Calculated properties

When the Pb$_{Al}$ defect in 2H-AlCuO$_{2}$ (P6$_{3}$/mmc) (25% Pb) is calculated with r2SCAN meta-GGA, the a-axis lattice constant is 2.963 Å, the lattice constant c is 11.74 Å, the average bond length at the dopant site (6 nearest neighbors) is 2.313 Å and the change in cell volume per atom is 12.71 %.
When VTi$_{2}$Ta$_{3}$C$_{6}$ (P-1) is calculated with r2SCAN meta-GGA, the a-axis lattice constant is 3.102 Å, the unit cell dimension b is 5.341 Å and the lattice constant c is 8.169 Å.
When Zr$_{2}$HfS$_{3}$Se$_{3}$ (R3) is calculated with HSE06+D3, the a-axis lattice constant is 6.413 Å, the lattice constant c is 18.54 Å, the D$_{calc}$ is 5.235 g cm⁻³, the average nearest-neighbor distance ⟨d$_{NN}$⟩ is 2.580 Å and the avg. interlayer spacing is 6.181 Å.
We ran r2SCAN meta-GGA on the Hf$_{Te}$ defect in TeO$_{3}$ (R-3c) (1 in 8) and found that its a-axis lattice constant is 4.994 Å, its lattice constant c is 13.30 Å, its average bond length at the dopant site (6 nearest neighbors) is 2.039 Å and its change in cell volume per atom is 3.706 %.
We ran r2SCAN meta-GGA on the N$_{As}$ defect (site 3 of 6) in GaBAs$_{2}$ (P3m1) (1 in 24) and found that its a-axis lattice constant is 3.726 Å, its lattice constant c is 18.11 Å and its change in cell volume per atom is -0.327 %.
We ran r2SCAN meta-GGA on the Pt$_{Nb}$ defect in NbAlSr$_{2}$O$_{6}$ (Fm-3m) (1 in 4) and found that its a-axis lattice constant is 7.778 Å, its average bond length at the dopant site (6 nearest neighbors) is 1.978 Å and its change in cell volume per atom is -0.440 %.
We ran r2SCAN meta-GGA on PdY$_{4}$S$_{2}$ (Cmcm) and found that its a-axis lattice constant is 3.826 Å, its unit cell dimension b is 12.76 Å and its lattice constant c is 13.69 Å.
We ran r2SCAN meta-GGA on Pt$_{11}$W$_{3}$ (Pm) and found that its a-axis lattice constant is 4.829 Å, its unit cell dimension b is 4.578 Å and its lattice constant c is 9.982 Å.
When the Te$_{Br}$ defect in HPbSeBr (C2/m) (1 in 6) is calculated with r2SCAN+rVV10, the a-axis lattice constant is 11.67 Å, the unit cell dimension b is 4.295 Å, the lattice constant c is 9.315 Å, the average bond length at the dopant site (3 nearest neighbors) is 3.119 Å and the change in cell volume per atom is 1.363 %.
When the Pb$_{Al}$ defect (site 3 of 3) in Al$_{4}$CO$_{4}$ (Cmc2$_{1}$) (3.12% Pb) is calculated with HSE06 hybrid DFT, the a-axis lattice constant is 5.775 Å, the unit cell dimension b is 8.560 Å, the lattice constant c is 9.136 Å, the average bond length at the dopant site (4 nearest neighbors) is 2.248 Å and the change in cell volume per atom is 1.244 %.
When Sn$_{8}$IrCa$_{2}$ (P4/mmm) is calculated with r2SCAN meta-GGA, the a-axis lattice constant is 4.696 Å and the lattice constant c is 12.54 Å.
We ran r2SCAN meta-GGA on La2PTe (R3m) and found that its a-axis lattice constant is 4.317 Å, its lattice constant c is 23.12 Å, its D$_{calc}$ is 5.826 g cm⁻³, its average nearest-neighbor distance ⟨d$_{NN}$⟩ is 3.063 Å and its minimum interatomic distance is 2.965 Å.
When CaGa2Al (Pnma) is calculated with r2SCAN meta-GGA, the a-axis lattice constant is 7.344 Å, the unit cell dimension b is 4.098 Å, the lattice constant c is 11.21 Å, the D$_{calc}$ is 4.067 g cm⁻³, the average nearest-neighbor distance ⟨d$_{NN}$⟩ is 2.659 Å and the minimum interatomic distance is 2.473 Å.
We ran r2SCAN meta-GGA on Ge$_{3}$Sn$_{2}$C$_{3}$ (Fmm2) and found that its a-axis lattice constant is 7.245 Å, its unit cell dimension b is 7.148 Å, its lattice constant c is 10.15 Å, its D$_{calc}$ is 6.206 g cm⁻³, its average nearest-neighbor distance ⟨d$_{NN}$⟩ is 2.124 Å and its average distance d$_{avg}$ from Sn to the 3 nearest atoms is 2.218 Å.
When the N_O defect (1-fold site) in MoPO5 (P4/n) (10% N doping) is calculated with r2SCAN meta-GGA, the a-axis lattice constant is 6.263 Å, the lattice constant c is 4.256 Å, the average distance from the dopant site to its nearest neighbor is 1.654 Å and the change in cell volume per atom is 2.382 %.
When ZnMg$_{3}$Ge$_{2}$O$_{8}$ (R-3m) is calculated with r2SCAN meta-GGA, the a-axis lattice constant is 5.865 Å and the lattice constant c is 14.24 Å.
We ran r2SCAN meta-GGA on Ge substituting for Al in Hf3AlN2 (P63/mmc) (1 in 8) and found that its a-axis lattice constant is 3.169 Å, its lattice constant c is 19.58 Å, its average bond length at the dopant site (12 nearest neighbors) is 3.023 Å and its change in cell volume per atom is -0.369 %.
We ran DFT (PBEsol) on Ge2 Ni2 Pr1 (No. 139) and found that its a-axis lattice constant is 4.098 Å and its lattice constant c is 9.620 Å. As measured, it has a = 4.136, c = 9.844 Å (CeAl2Ga2 type).
We ran r2SCAN meta-GGA on the Bi$_{Sn}$ defect (5-fold site) in SnZrS$_{2}$Se$_{2}$ (Cm) (1 in 4) and found that its a-axis lattice constant is 13.55 Å, its unit cell dimension b is 7.495 Å, its lattice constant c is 7.562 Å, its average bond length at the dopant site (5 nearest neighbors) is 2.797 Å and its change in cell volume per atom is 2.198 %.
We ran r2SCAN meta-GGA on NbW3 (Fm-3m) and found that its a-axis lattice constant is 6.390 Å.
When In substituting for Nb in Li2NbO3 (C2/m) (1 in 6) is calculated with HSE06 hybrid DFT, the a-axis lattice constant is 5.249 Å, the unit cell dimension b is 8.917 Å, the lattice constant c is 5.259 Å, the average bond length at the dopant site (6 nearest neighbors) is 2.153 Å and the change in cell volume per atom is 2.011 %.
We ran r2SCAN meta-GGA on InAuO$_{2}$ (R-3m) and found that its a-axis lattice constant is 3.325 Å and its lattice constant c is 18.58 Å.
We ran r2SCAN meta-GGA on Al substituting for B in Ni2B (I4/mcm) (6.25% Al) and found that its a-axis lattice constant is 4.971 Å, its lattice constant c is 4.236 Å, its average bond length at the dopant site (10 nearest neighbors) is 2.257 Å and its change in cell volume per atom is 2.312 %.
We ran r2SCAN meta-GGA on SnSi$_{3}$ (C2/m) and found that its a-axis lattice constant is 15.11 Å, its unit cell dimension b is 3.974 Å and its lattice constant c is 6.999 Å.
We ran r2SCAN meta-GGA on Mg substituting for Mn in Ti2MnPd9 (P4/mmm) (1 in 4) and found that its a-axis lattice constant is 3.898 Å, its lattice constant c is 11.72 Å, its average bond length at the dopant site (12 nearest neighbors) is 2.798 Å and its change in cell volume per atom is 0.193 %.
We ran r2SCAN meta-GGA on the Cu$_{Ni}$ defect in Ni$_{2}$YCaAs$_{2}$ (P6$_{3}$/mmc) (1 in 12) and found that its a-axis lattice constant is 4.021 Å, its lattice constant c is 16.10 Å, its average bond length at the dopant site (3 nearest neighbors) is 2.353 Å and its change in cell volume per atom is 0.249 %.
We ran DFT (PBEsol) on MnCu2Ga (Fm-3m) and found that its a-axis lattice constant is 5.839 Å, its D$_{calc}$ is 8.402 g cm⁻³, its average nearest-neighbor distance ⟨d$_{NN}$⟩ is 2.528 Å and its minimum interatomic distance is 2.528 Å.
We ran r2SCAN meta-GGA on the Zr$_{Sn}$ defect in SnGe$_{3}$O$_{8}$ (P2/m) (1 in 4) and found that its a-axis lattice constant is 4.496 Å, its unit cell dimension b is 2.959 Å, its lattice constant c is 9.045 Å, its average bond length at the dopant site (6 nearest neighbors) is 2.060 Å and its change in cell volume per atom is 0.523 %.
When the Hg$_{In}$ defect in In$_{2}$Ag$_{2}$SeTe$_{3}$ (C2) (1 in 8) is calculated with r2SCAN meta-GGA, the a-axis lattice constant is 14.15 Å, the unit cell dimension b is 6.399 Å, the lattice constant c is 6.365 Å, the average bond length at the dopant site (4 nearest neighbors) is 2.793 Å and the change in cell volume per atom is -0.408 %.
When the N$_{O}$ defect (site 2 of 2) in a sheet of MoO$_{2}$Cl$_{2}$ (25% N) is calculated with r2SCAN meta-GGA, the a-axis lattice constant is 4.019 Å, the unit cell dimension b is 7.666 Å, the thickness t measured between outermost atomic centres is 4.507 Å, the average distance from the dopant site to its nearest neighbor is 1.741 Å and the per-atom area change ΔA/A$_{0}$ is 0.353 %.
When Ga3Al5PAs7 (Pm) is calculated with r2SCAN meta-GGA, the a-axis lattice constant is 9.780 Å, the unit cell dimension b is 3.996 Å and the lattice constant c is 9.783 Å.
When the Sc$_{Ca}$ defect (9-fold site) in Cu$_{2}$Mg$_{2}$Ca$_{3}$As$_{4}$ (P-3m1) (1 in 9) is calculated with r2SCAN meta-GGA, the a-axis lattice constant is 4.223 Å, the lattice constant c is 14.88 Å, the average bond length at the dopant site (9 nearest neighbors) is 2.986 Å and the change in cell volume per atom is -1.766 %.